First-principles data

Task: estimate the DFT (r2SCAN) result for C14 Co₂Ta (+4.5% uniaxial strain along [11-20]).
Answer: density of states N(E) averaged over approximately E_F ± 0.4 eV 1.383 states/eV per atom, ΔE vs. the undeformed cell 25.72 meV atom⁻¹ and uniaxial stress σ (positive in tension) 14.51 GPa

Task: estimate the r²SCAN+rVV10 result for alpha-tetrathiafulvalene (C₆H₄S₄) (at 1 GPa).
Answer: harmonic mean of the directional hole effective masses 1.796 mₑ

Task: estimate the SCAN result for Na2AgAuTe2 (space group P-6m2) (remark: doubtful: it includes the strain energy of another functional's geometry).
Answer: formation energy -0.62 eV atom⁻¹

Task: estimate the optB88-vdW result for Hf5C4O (space group R-3m).
Answer: density of states N(E) averaged over approximately E_F ± 0.2 eV 0.275 states/eV per atom

Task: estimate the DFT (LDA) result for Co₃IrRu (space group R3m, rhombohedral).
Answer: calculated E_gap 0.00 eV

Q: What does SevenNet-0 (machine-learned potential) give for BaSrSbBr (space group R3m)?
A: The elastic stiffness c44 is 8.47 GPa, the Poisson's ratio (Voigt–Reuss–Hill average) is 0.330, the aggregate compressional wave velocity V_P is 2.850 km/s, the v_t (polycrystal) is 1.437 km/s and the elastic Debye temperature θ_D is 140.0 K.

Task: estimate the SG4 result for Br₂Xe (space group I4/mmm, tetragonal).
Answer: mean clamped-ion dielectric constant 2.444, long-wavelength refractive index n_∞ averaged over polarisation directions 1.563 and n_e − n_o 0.421

Q: What does MACE-MPA-0+D3(BJ) (machine-learned potential) give for SrNiSeO6 (space group P312)?
A: The average volume per atom is 12.5 Å³/atom.